Simulation summary

| formula | space group | functional | remark | result | experiment |
|---|---|---|---|---|---|
| SrMg2In6 intermetallic | Immm, #71 | r2SCAN | metallic, and in good metals electrons carry most of the heat | B/G 2.34; v_l 3.43 km s⁻¹; shear wave velocity 1.79 km s⁻¹; mean sound velocity v_m 2.00 km s⁻¹; characteristic Debye temperature Θ 197 K; lower limit of lattice thermal conductivity 0.43 W/m·K | - |
| CoGaBrCl4 | P-1, #2 | r2SCAN+U+rVV10 | - | Ga–Cl nearest-neighbor distance 2.13 angstrom; Co–Cl nearest-neighbor distance 2.33 angstrom; Co–Br nearest-neighbor distance 2.41 angstrom | - |
| Na3Sc3CrTe8 | R-3m | r2SCAN+rVV10 | - | ⟨V_Bader⟩(Na) 10.0 Å^3; ⟨V_Bader⟩(Sc) 11.6 Å^3; ⟨V_Bader⟩(Cr) 12.7 Å^3; ⟨V_Bader⟩(Te) 44.8 Å^3 | - |
| potassium holmium yttrium selenide (K3Ho2YSe6) | C2/m, #12 | r2SCAN+rVV10 | - | energy separation ΔE to the next valence band 0.00 eV | - |
| Ba2Pd3ZnSn4 intermetallic | P-4m2, #115 | r2SCAN | - | Sn 5s electron count per atom (filled states) 1.6; centre of gravity of the occupied Sn 5s states with respect to the Fermi energy -7.28 eV; Sn 5p electron count per atom (filled states) 3.1; centre of gravity of the occupied Sn 5p states with respect to the Fermi energy -2.45 eV | - |
| chromium iron arsenide (CrFeAs4) | P2/m, #10 | r2SCAN | - | magnetic moment 0.00 Bohr magnetons per atom | - |
| calcium nickel carbide (Ca2NiC2) | C2/c, #15 | r2SCAN | - | stiffness coefficient c11 129 GPa; stiffness coefficient c12 40.7 GPa; stiffness coefficient c13 82.7 GPa; stiffness coefficient c22 105 GPa; stiffness coefficient c23 22.6 GPa; stiffness coefficient c33 103 GPa | - |
| Zr3RuRh2Ga3 intermetallic | P-62m, #189 | r2SCAN | - | G 62.3 GPa; Young's modulus (Y) 166 GPa; Poisson ratio (ν) 0.33; calculated density 8.68 g/cc; bulk modulus (K) 162 GPa; A_U 0.20 | - |
| nickel chromite | Ima2, #46 | HSE06 | - | calculated electronic band gap 3.68 eV | NiCr2O4 (spinel, Fd-3m): optical gap = 1.8 eV (ceramic, 298 K, direct-transition plot, UV-Vis absorption) |
| Ti2VMo intermetallic | F-43m, #216 | r2SCAN | - | Im ε_inter at ħω = 0.5 eV 38; Im ε_inter at ħω = 0.75 eV 21; Im ε_inter at ħω = 1 eV 32; Im ε_inter at ħω = 1.25 eV 32; Im ε_inter at ħω = 1.5 eV 32; Im ε_inter at ħω = 2 eV 21 | - |
| LaPd2GaSi | P4/nmm | r2SCAN | - | Drude plasma frequency 4.72 eV; root mean square (RMS) electron velocity on the Fermi surface 5.03 ×10⁵ m/s; interconnect figure of merit ρλ 11.8 ×10⁻¹⁶ Ω m²; ω_p,min 3.66 eV; highest plasma frequency ω_p in any direction 5.16 eV; product of resistivity and electron mean free path along the most favourable axis 9.81 ×10⁻¹⁶ Ω m² | - |
| NdMgCu4 intermetallic | F-43m, #216 | r2SCAN | - | Drude plasma frequency 4.41 eV; root mean square (RMS) electron velocity on the Fermi surface 5.28 ×10⁵ m/s; interconnect figure of merit ρλ 13.7 ×10⁻¹⁶ Ω m² | - |